Calculated properties

The point defect Os_{Ga} in β-Ga2O3 [C2/m, No. 12] (charge +2, spin 3/2, on the Ga site with 6 O at a mean 2.00 Å, about Cs symmetry, nucleus: Ga with 4 O at 1.81 to 1.93 Å, 3.47 Å from the atom with the most spin, mean of 2 alike) was studied in DD-PBE0 on HSE06 geometries (remark: the isotropic part lacks core polarization), where its isotropic ⁶⁹Ga hyperfine coupling a equals 7.18 MHz and its axial ⁶⁹Ga hyperfine coupling b (A∥ = a + 2b) equals 0.95 MHz.

initially bare Rh(111), after adsorbing 4.0 N per nm² (0.75 nm² cell) was studied in RPBE//r²SCAN+rVV10 (remark: its electronic state is in doubt; r2SCAN+rVV10 missed its lab check on level shifts; r2SCAN+rVV10's magnetism here may be an artefact), where its work function equals 5.35 eV and its change in work function from the unmodified surface equals 0.36 eV.

the loss of one H atom from adsorbed H2O to the Hf/N-terminated HfN(100) surface, leaving OH* and H* was studied in RPBE//rev-vdW-DF2 (remark: not checked against measurements), where its reaction energy (each species adsorbed separately) equals -1.49 eV.

Within rev-vdW-DF2, Si2H6 adsorbed on Mo(321) already carrying 6.3 I adatoms per square nanometre (1.11 nm² cell) (remark: the layer rearranges into a higher form than its reference, and a lower one may exist; an adsorbate has partly split; an adsorbed state may be short-lived; it may split as it lands) is found to have a shortest bond from adsorbate Si to surface Mo of 2.43 Å, a shortest bond from adsorbate H to surface Mo of 1.80 Å, a longest Si-H bond length within the adsorbate of 1.90 Å and a Si-Si bond length within the adsorbate of 2.88 Å.

Within harmonic transition-state theory on r²SCAN+rVV10//rev-vdW-DF2, the reaction Sc(Me-amd)Cp2* → ScCp2* + Me-amd* on Al/Sc-terminated Al3Sc(111) precovered with 2.5 CH3CH(CH2)CH3 per nm² (2.03 nm² cell, Me-amd: N,N'-dimethylacetamidinate) (remark: the same calculation in rev-vdW-DF2 missed its lab check on clean surfaces' barriers; the barrier may be far too high, as the path may not begin at the reactant's lowest pose; may be too fast, as any rise to the separated fragments isn't counted) is found to have a log10 of the forward rate constant in s⁻¹ (200 °C) of -14.9, a log10 of the forward rate constant in s⁻¹ (300 °C) of -10.5, a log10 of the forward rate constant in s⁻¹ (400 °C) of -7.4 and a log10 of the reaction probability per collision from the gas (300 °C, if the layer doesn't block it) of -18.4.

Within HSE06 on r²SCAN geometries, a Zn atom (bonded to 4 O at 1.95 to 2.01 Å) (the higher in coupling of 2 such) in a-Ga-Zn-O (cation ratio Ga:Zn = 1:1) (defect-free, quenched sample 4) (remark: such values missed their lab check; a learned potential made the glass) is found to have a quadrupole coupling C_Q of ⁶⁷Zn of 19.5 MHz.

Within rev-vdW-DF2, SiH3SiH2 adsorbed on Si-terminated IrSi(011) (b < a < c) precovered with 5.1 F nm⁻² (1.57 nm² cell) (remark: a bond is so stretched that an adsorbate may be little more than its pieces) is found to have a net Bader charge on the adsorbate of 0.98 e, a work function change on adsorption of -0.46 eV and a highest harmonic wavenumber of the adsorbate of 2189 cm-1.

Within HISS, O-site C with added H close to the a-SiO2/a-InGaZnO4 interface (2.2 Å into the amorphous InGaZnO4 from interface 2) (remark: one site in one model; the glass itself may hold the carrier; the passivant doesn't stay bonded at the defect; includes a wider rearrangement of the stack; an unsure charge correction; the same calculation in HSE06 missed its lab check) is found to have a transition level above valence band of amorphous InGaZnO4 (+7/-1) of 3.48 eV.

rock-salt MgO with 1 B for Mg and 1 N for O in 16 formula units (lowest arrangement found, stress-free, space group Cm, pseudocubic axes a ≤ b ≤ c, single domain at 0 K and fixed strain) was studied in LDA (remark: the same calculation in r2SCAN+rVV10 missed its lab check; r2SCAN+rVV10 misses the rise in permittivity seen in real (Be,Mg)O films), where its lowest principal static permittivity equals 9.40, its middle principal static permittivity equals 9.81 and its highest principal static permittivity equals 10.2.

A C atom (in C2H6N; bonded to 3 H and N; one of 2 alike) of the adsorbed product of the step Ti(NMe2)4 → Ti(NMe2)3* + NMe2* on clean (0001) surface of cobalt (coverage 1.19 per nm²) was studied in r²SCAN+rVV10 (remark: the product may have lower forms), where its shortest bond length C-H equals 1.09 Å, its longest bond length C-H equals 1.10 Å, its bond length C-N equals 1.46 Å and its height above the adsorbate-free surface's top heavy atom equals 2.7 Å.

Within r²SCAN, a Ga atom (bonded to 5 O; 2.96 Å from the defect) at interstitial H (charge -1; as a hydroxyl; nearest metals In at 2.6 Å, In at 2.6 Å, Ga at 2.7 Å, In at 2.7 Å and Ga at 3.0 Å) in a-InGaZnO (In:Ga:Zn = 3:2:1) (remark: not checked against measurements; a learned potential made the glass; it may ionize in a larger cell; metals trap two of the electrons, and in HSE06 such forms are almost never as stable as charge +1; without the cell's charged background, about 0.2 eV higher per unit of positive charge; with the core hole its sign may differ) is found to have an initial-state Ga 1s binding-energy shift (relative to its element's mean in the defect-free film) of 0.21 eV and an initial-state Ga 1s binding-energy shift (relative to the same atom without the defect) of 0.02 eV.

Y_{Zr}–La_{Zr} in monoclinic ZrO2 (charge -1, spin 1/2, about C1 symmetry, nucleus: Zr with 7 O at 2.04 to 2.34 Å, 4.02 Å from the atom with the most spin) was studied in HSE (remark: this charge is never the stable one; the isotropic part lacks core polarization), where its axial ⁹¹Zr hyperfine coupling b (A∥ = a + 2b) equals -3.80 MHz.

Ag at the Σ3 (112)[1-10] symmetric tilt grain boundary (coherent twin) in bcc W (1.36 solute atoms per nm²) was studied in GGA-PBEsol (remark: the same calculation in r2SCAN missed its lab check), where its segregation energy from its most stable site in bulk W (negative if bound) (most stable site) equals -0.48 eV.

Within r²SCAN with HSE06 band edges, the point defect Gd_{Si} in tetragonal ordered Ge0.25Si0.75 [P-4m2, No. 115] (an ordered alloy, on the 2g site with 2 Si + 2 Ge neighbours at a mean 2.38 Å, with chemical potentials relative to the elements of 0 eV for Gd and 0 eV for Si) (remark: not converged with the cell's size; the defect may not keep this charge in a larger cell; the guest's 4f shell is frozen; not checked against measurements) is found to have a formation energy with Fermi level at valence band top (charge +2) of 2.35 eV.

An N atom (bonded to N, and to Ta of the surface) of intact adsorbed N2 on uncovered, distorted (100) face of TaN in its cubic phase (coverage 0.65 per nm²) was studied in r²SCAN ΔSCF on r²SCAN+rVV10 geometries (remark: its lab check passed, but had no case like this; the thin slab distorts; the surface is metastable, as it has a lower form; the slab is probably too thin, so it may be 0.4 eV off), where its core-level N 1s binding energy (from the Fermi level, calibrated to one measured line) equals 397.98 eV, its core-level N 1s binding-energy shift (relative to the substrate's own line) equals -0.45 eV, its initial-state part of the N 1s shift (relative to the substrate's own line) equals -0.15 eV and its final-state (screening) part of the N 1s shift (relative to the substrate's own line) equals -0.30 eV.

An O atom (bonded to H and C) of intact adsorbed HCOOH on bare InP(110) surface (coverage 0.68 per nm²) was studied in r²SCAN on r²SCAN+rVV10 geometries, where its Bader charge of O (ground state) equals -1.21 e.